DFT results

compound	symmetry	case	functional	result
Sn3Ge3N8	R3	-	PET-OMat-S (machine-learned potential)	lowest optical phonon at the zone centre (negative if imaginary) 91.12 cm⁻¹
BiSb3SeTe5	R3m	+1% biaxial strain in the (0001) plane	PBE+D3(BJ)	lattice constant a 4.301 Å; lattice constant c 58.67 Å; density 6.845 g/cm³; mean distance to the nearest neighbour 3.034 Å; shortest distance from Te to its first shell of neighbours 3.008 Å; longest distance from Te to its first shell of neighbours 3.232 Å